compound  system  functional  remark  result
Si dangling bond (backed by two O and one Si) with added Cl near the interface of SiO2 on Si(001) (model 2)  0.9 Å into the a-SiO2 from interface 1  HSE06  one site in one model  net spin moment, q = 0 0.00 Bohr magnetons; closest-neighbor bond length of the Cl atom, to Si, charge state 0 2.071 Å; IAO partial charge on Cl (charge state 0) -0.30 e
O vacancy with 2 N in place of 2 O beside it near the interface of orthorhombic Hf0.5Zr0.5O2(100) on amorphous SiO2  0.3 Å from interface 1, on the orthorhombic Hf0.5Zr0.5O2 side  HSE06  one site in one model  net spin moment, q = +4 2 Bohr magnetons; max. Hirshfeld spin per atom (N, q = +4) 1.11 Bohr magnetons
V_O–S pair near the monoclinic HfO2(001)/amorphous SiO2 heterointerface  0.7 Å inside the m-HfO2 layer, measured from interface 1  HSE06  one site in one model  net spin moment, q = +2 0.00 Bohr magnetons; closest-neighbor bond length of the S atom, to O, charge state +2 1.649 Å; IAO partial charge on S (charge state +2) 0.16 e
H-decorated V_O near the interface of SiO2 on the polar faces of 4H-polytype SiC  0.7 Å into the a-SiO2 from interface 2, (000-1) C face of 4H-SiC in contact with SiO2  HSE06  one site in one model  net spin moment, q = -1 0.00 Bohr magnetons; closest-neighbor bond length of the H atom, to Si, charge state -1 1.448 Å; IAO partial charge on H (charge state -1) -0.18 e